We ran r2SCAN on orthorhombic Cu3SrO4 (Cmmm, orthorhombic) (remark: doubtful) and found that its largest local magnetic moment (spin contribution) is 0.573 μB and its electronic density of states near the Fermi level (within about 0.4 eV) is 0.357 states/eV per atom.

When rhombohedral Zn2CsBO3Cl2 (R32, rhombohedral) is calculated with TASK, the calculated minimum direct band gap is 6.459 eV.

When rhombohedral Ir4P4TeSe3 (R3, rhombohedral) is calculated with PBEsol, the volume is 17 Å³/atom.

When tetragonal In2Pb2O5 (P4/mmm, tetragonal) is calculated with HSE06 (remark: doubtful: two programs disagree under PBEsol), the lattice constant c is 8.178 Å.

When monoclinic HgZnCd2Be2S6 (Cm, monoclinic) is calculated with PET-OMAD-S (machine-learned potential), the GH is 24.42 GPa, the modulus of elasticity (Hill average) is 65.39 GPa, the largest normal-mode wavenumber at the simulation cell's Brillouin-zone center is 596.1 cm-1, the E_mix (ref. BeCdHgS3 and BeCdZnS3, both P3m1) is 0.326 meV per atom, the polycrystalline Poisson's ratio ν (Hill average) is 0.339 and the isotropic aggregate VP is 4.562 km s⁻¹.

When tetragonal Ni4Nb4SiGe3 (I4mm, tetragonal) (-0.75% uniaxial strain parallel to [110]) is calculated with HSE06, the electronic density of states near the Fermi level (within about 0.4 eV) is 0.561 states/eV per atom, the energy difference ΔE with respect to the unstrained lattice is 0.374 meV per atom and the uniaxial stress σ (positive in tension) is -1.233 GPa.

We ran LDA on tetragonal TaScCa2O6 (P4/mmm, tetragonal) and found that its volume is 12 Å³/atom.

When Cd2Ge2PSbAs2 (C2) is calculated with SevenNet-l3i5 (machine-learned potential), the E_f is -0.1 eV per atom.

We ran DD-r2SCANH on cubic Na6OTe2 (Fm-3m, cubic) and found that its calculated minimum direct band gap is 2.413 eV.

When tetragonal Ru5TaSi4 (P4/mmm, tetragonal) (-0.75% (110) biaxial strain) is calculated with HSE06 (remark: doubtful), the energy difference ΔE with respect to the unstrained lattice is 1.630 meV per atom.

When Pb5SSe3Te (I4mm) is calculated with HISS, the volume is 30 Å³/atom.

When monoclinic InLaSe3 (P21/m, monoclinic) is calculated with HSE06, the average electron effective mass is 0.74 mₑ.

We ran PBEsol on rhombohedral Ga2InB2As5 (R3m, rhombohedral) and found that its elastic constant C44 is 42.67 GPa, its polycrystalline Poisson's ratio ν (Hill average) is 0.263, its estimated Vickers hardness (empirical correlation) is 6.650 GPa, its isotropic aggregate VP is 5.020 km s⁻¹, its transverse acoustic velocity vT in polycrystalline form is 2.848 km s⁻¹ and its elastic Debye temperature θD is 347.9 K.

When Rb4SeSO6 (P3m1) is calculated with PBEsol, the volume is 21 Å³/atom.

When trigonal Zn2Mg2SSe3 (P3m1, trigonal) is calculated with HSE06 (remark: without LO-TO splitting), the highest phonon wavenumber at q = 0 (without LO–TO splitting) is 370 cm-1.

We ran r2SCAN on L12 Fe3Pt (Pm-3m) (+2.4% biaxial strain in the (110) plane) (remark: without LO-TO splitting) and found that its highest phonon wavenumber at q = 0 (without LO–TO splitting) is 281 cm-1.

When monoclinic PbBeS2 (C2/m, monoclinic) is calculated with r2SCAN (remark: doubtful: it relaxed to a cell whose proportions differ from the given one's by over 8%), the average electron effective mass is 0.43 mₑ.

We ran PET-OMat-S+D3(BJ) (machine-learned potential) on tetragonal AlLiS2 (I-42d, tetragonal) and found that its volume is 19 Å³/atom.

When tetragonal Mo3Nb5 (P4/mmm, tetragonal) (-1% (100) biaxial strain) is calculated with r2SCAN, the lowest optical-branch frequency at the BZ center (negative for an imaginary mode) is 49.53 cm-1.

We ran SevenNet-0 (machine-learned potential) on ZrAlSe (P4/nmm) (remark: without LO-TO splitting) and found that its highest phonon wavenumber at q = 0 (without LO–TO splitting) is 368 cm-1.

When trigonal Zn3Cd3SeTe5 (P3m1, trigonal) is calculated with GLLB-SC, the calculated minimum direct band gap is 0.811 eV.

We ran PBEsol on In4AlAs5 (Imm2) and found that its lowest optical-branch frequency at the BZ center (negative for an imaginary mode) is 44.12 cm-1, its directionally averaged lattice thermal conductivity κL at room temperature is 12.31 W/(m·K) and its average κL at room temperature (isotopically pure) is 12.32 W/(m·K).

We ran LDA on ScNb2Zn6 (P6/mmm) (remark: doubtful: it includes the strain energy of another functional's geometry) and found that its E_f is -0.1 eV per atom.

When orthorhombic BiLiRb2 (Cmcm, orthorhombic) (-2% (001) biaxial strain) is calculated with vdW-DF-C09 (remark: without LO-TO splitting), the highest phonon wavenumber at q = 0 (without LO–TO splitting) is 428 cm-1.

We ran PET-MAD-S 1.6 (machine-learned potential) on rhombohedral Sr2RbO6At (R-3, rhombohedral) and found that its K0 is 47 GPa.

When orthorhombic Zn4Ca2B4ON (Cmmm, orthorhombic) is calculated with r2SCAN, the calculated band gap is 0.0 eV.

We ran MS-B86bl on orthorhombic Pb3TeO4I2 (Amm2, orthorhombic) and found that its average electron effective mass is 0.45 mₑ.

We ran MACE-MPA-0 (machine-learned potential) on trigonal CuNiRu (P3m1, trigonal) and found that its K0 is 198 GPa.

We ran PBEsol on orthorhombic InAl2Pd9 (Immm, orthorhombic) and found that its volume is 15 Å³/atom.

When rhombohedral SnZrHfS6 (R3, rhombohedral) is calculated with PET-OMAD-S+D3(BJ) (machine-learned potential), the lowest optical-branch frequency at the BZ center (negative for an imaginary mode) is 58.11 cm-1.

We ran r2SCAN+D3(BJ)+SOC on orthorhombic Bi2Sr2O7 (Imma, orthorhombic) (-0.8% uniaxial strain parallel to [001]) and found that its energy difference ΔE with respect to the unstrained lattice is 0.499 meV per atom and its uniaxial stress σ (positive in tension) is -1.339 GPa.

When monoclinic GaAl2B2P5 (Cm, monoclinic) is calculated with HSE06, the volume is 17 Å³/atom.